According to ωB97M-V/SMD//B3LYP-D4, the conversion of Y(OH)2(OYF(OH)(H2O))(H2O) into YF(OH)(OOH)(H2O) and Y(OH)3(H2O) by reaction with H2O2 in water (undissociated molecules at 1 mol/L in pure water, no explicit solvent) (remark: checked against only a few measurements) has a Gibbs energy of reaction at 25 °C of 24.6 kJ/mol and an electronic energy of reaction of 36.3 kJ/mol. At the r2SCAN-D4/SMD//B3LYP-D4 level, the reaction Si(CH3)(OSiH3)3 + HF → CH4 + SiF(OSiH3)3 in aqueous solution (undissociated molecules at 1 mol/L in pure water, no explicit solvent) (remark: checked against only a few measurements; the continuum hydrates HF too weakly) shows a Gibbs energy of reaction at 25 °C of -133.6 kJ/mol. According to r2SCAN-D4/SMD//B3LYP-D4, the reaction HF + Si(OH)(CH2SiH3)3 → SiH3(CH3) + SiF(OH)(CH2SiH3)2 in aqueous solution (undissociated molecules at 1 mol/L in pure water, no explicit solvent) (remark: checked against only a few measurements; the continuum hydrates HF too weakly) has a Gibbs energy of reaction at 25 °C of -143.9 kJ/mol. At the ωB97M-V/C-PCM//B3LYP-D4 level, the aqueous reaction CH3COOH + Ga(OH)2(NHGa(OH)2(H2O))(H2O) → Ga(OH)2(OC(O)(CH3))(H2O) + Ga(OH)2(NH2)(H2O) (undissociated molecules at 1 mol/L in pure water, no explicit solvent) (remark: checked against only a few measurements) shows a Gibbs energy of reaction at 25 °C of -23.4 kJ/mol. According to PBE0-D3(BJ)/SMD//B3LYP-D4, the reaction H2O + Ge(SiH3)2(OSiH3)2 → Ge(OH)(SiH3)(OSiH3)2 + SiH4 in aqueous solution (undissociated molecules at 1 mol/L in pure water, no explicit solvent) (remark: checked against only a few measurements) has a Gibbs energy of reaction at 25 °C of -25.9 kJ/mol. At the DLPNO-CCSD(T)/CBS//B3LYP-D4 plus ωB97M-V/SMD solvation level, the aqueous reaction H2O + Sb(OH)2(OSb(OH)2) → Sb(OH)3 + Sb(OH)3 (undissociated molecules at 1 mol/L in pure water, no explicit solvent) (remark: checked against only a few measurements) shows a Gibbs energy of reaction at 25 °C of -3.6 kJ/mol. At the ωB97M-V/C-PCM//B3LYP-D4 level, the solution-phase reaction H3PO4 + SiH(OSiH3)3 → P(O)(OH)2(OSiH(OSiH3)2) + SiH3(OH) (solvent: water) (undissociated molecules at 1 mol/L in pure water, no explicit solvent) (remark: checked against only a few measurements) shows a Gibbs energy of reaction at 25 °C of 16.7 kJ/mol. At the r2SCAN-D4/SMD//B3LYP-D4 level, the reaction H2O2 + SiH(SiH3)3 → H2O + SiH(SiH3)2(OSiH3) in aqueous solution (undissociated molecules at 1 mol/L in pure water, no explicit solvent) (remark: checked against only a few measurements) shows a Gibbs energy of reaction at 25 °C of -464.6 kJ/mol. At the LC-ωPBE-D3(BJ)/SMD//B3LYP-D4 level, the aqueous reaction H3PO4 + Y(OH)2(OYCl2(H2O))(H2O) → YCl2(OP(O)(OH)2)(H2O) + Y(OH)3(H2O) (undissociated molecules at 1 mol/L in pure water, no explicit solvent) (remark: checked against only a few measurements) shows a Gibbs energy of reaction at 25 °C of -7.4 kJ/mol. According to ωB97M-V/C-PCM//B3LYP-D4, the reaction of Ge(OH)3(OGe(OH)3) with NH3 in water to yield Ge(OH)3(NH2) and Ge(OH)4 (undissociated molecules at 1 mol/L in pure water, no explicit solvent) (remark: checked against only a few measurements) has a Gibbs energy of reaction at 25 °C of 22.8 kJ/mol. According to ωB97M-V/SMD//B3LYP-D4, the reaction of Si(OH)3(OB(OH)2) with NH3 in water to yield B(OH)2(NH2) and Si(OH)4 (undissociated molecules at 1 mol/L in pure water, no explicit solvent) (remark: checked against only a few measurements) has a Gibbs energy of reaction at 25 °C of 17.4 kJ/mol and an electronic energy of reaction of 24.4 kJ/mol. According to PBE0-D3(BJ)/SMD//B3LYP-D4, the reaction HF + SiH2(GeH3)2 → SiHF(GeH3)2 + H2 in aqueous solution (undissociated molecules at 1 mol/L in pure water, no explicit solvent) (remark: checked against only a few measurements; the continuum hydrates HF too weakly) has a Gibbs energy of reaction at 25 °C of -67.0 kJ/mol. At the ωB97M-V/SMD//B3LYP-D4 level, the reaction of Ti(OH)2(OOH)(NHTi(OH)3) with H2O2 in water to yield Ti(OH)2(OOH)2 and Ti(OH)3(NH2) (undissociated molecules at 1 mol/L in pure water, no explicit solvent) (remark: checked against only a few measurements) shows a Gibbs energy of reaction at 25 °C of -57.4 kJ/mol and an electronic energy of reaction of -58.7 kJ/mol. At the ωB97M-V/SMD//B3LYP-D4 level, the reaction H2O2 + GeHF(SiH3)2 → H2O + GeHF(SiH3)(OSiH3) in aqueous solution (undissociated molecules at 1 mol/L in pure water, no explicit solvent) (remark: checked against only a few measurements) shows a Gibbs energy of reaction at 25 °C of -444.0 kJ/mol and an electronic energy of reaction of -460.0 kJ/mol. According to DLPNO-CCSD(T)/CBS//B3LYP-D4 plus ωB97M-V/SMD solvation, the reaction Si(OH)(NH2)2(NHSiH3) + H2O → SiH3(NH2) + Si(OH)2(NH2)2 in aqueous solution (undissociated molecules at 1 mol/L in pure water, no explicit solvent) (remark: checked against only a few measurements) has a Gibbs energy of reaction at 25 °C of -38.1 kJ/mol. According to LC-ωPBE-D3(BJ)/SMD//B3LYP-D4, the reaction H2O2 + SiH2(OH)(SiH2OH) → H2O + SiH2(OH)(OSiH2OH) in aqueous solution (undissociated molecules at 1 mol/L in pure water, no explicit solvent) (remark: checked against only a few measurements) has a Gibbs energy of reaction at 25 °C of -557.8 kJ/mol.